Co3AuSb12 (R-3), neutral Sb-site vacancy (next to 2 Co), 32-atom supercell, referenced to the pure elements / MACE-MPA-0 (machine-learned potential) / defect formation energy: 2.21 eV
KBa3Nb4O12 (P4/mmm), neutral Nb interstitial, 40-atom cell, from the pure elements / HSE06 hybrid DFT (remark: doubtful: it includes the strain energy of another functional's geometry) / defect formation energy: 6.66 eV
Zr2Ru3In (P4/mmm), neutral Zr vacancy, 24-atom cell, from the pure elements / optB88-vdW (remark: doubtful: it includes the strain energy of another functional's geometry) / defect formation energy: 4.89 eV
Cd2Hg3ZnS6 (P3m1), neutral Hg vacancy (site 2 of 3), 48-atom cell, from the pure elements / DFT (PBEsol) (remark: doubtful) / defect formation energy: 2.37 eV
CaMg5Y4 (P4/mmm), neutral Y-on-Mg antisite defect (site 2 of 3), 40-atom supercell, referenced to the pure elements / MS-PBEl (remark: doubtful: it includes the strain energy of another functional's geometry) / defect formation energy: 0.98 eV
GaB4P5 (R3m), neutral Li interstitial, 30-atom cell, from the pure elements / r2SCAN meta-GGA / defect formation energy: 1.21 eV
Sr3PbTe4 (P4/mmm), neutral Pb vacancy, 32-atom cell, from the pure elements / r²SCAN-L (remark: doubtful: it includes the strain energy of another functional's geometry) / defect formation energy: 2.76 eV
Co3Ag2Cu3 (Cm), neutral Cu vacancy (next to 2 Ag, 6 Co and 4 Cu), 24-atom cell, from the pure elements / DFT (PBEsol) / defect formation energy: 1.43 eV
VNiGa (I4mm), neutral Ni vacancy, 27-atom cell, from the pure elements / HSE06 hybrid DFT (remark: doubtful: it includes the strain energy of another functional's geometry) / defect formation energy: 1.30 eV
Ga4Al3As7 (R3), neutral Al interstitial, 42-atom cell, from the pure elements / r2SCAN meta-GGA (remark: doubtful) / defect formation energy: 3.78 eV
ordered Sn0.5Ge0.5Si2N4 (I-4), neutral native Si interstitial, 56-atom supercell, referenced to the pure elements / r²SCAN-L (remark: doubtful: it includes the strain energy of another functional's geometry) / defect formation energy: 5.87 eV
Pt13Ni3 (Amm2), neutral Pt-site vacancy (site 6 of 7), 32-atom supercell, Ni-rich conditions / DFT-LDA (remark: doubtful: it includes the strain energy of another functional's geometry) / defect formation energy: 1.93 eV
NiCuZnAl (P4mm), neutral Cu-on-Zn antisite defect, 32-atom supercell, referenced to the pure elements / r2SCAN meta-GGA / defect formation energy: 0.30 eV
Ti3Rh4Au (R-3m), neutral Au-on-Rh antisite defect (11-fold site), 32-atom supercell, referenced to the pure elements / DFT (PBEsol) / defect formation energy: 1.24 eV
Rh2PtIn (P4/mmm), neutral Pt-on-Rh antisite defect, 32-atom supercell, referenced to the pure elements / PET-OMAD-S (machine-learned potential) / defect formation energy: -0.30 eV
ordered YSc1.5Al0.5N3 (C2), neutral Al-site vacancy, 48-atom supercell, referenced to the pure elements / DFT-LDA (remark: doubtful: it includes the strain energy of another functional's geometry) / defect formation energy: 6.76 eV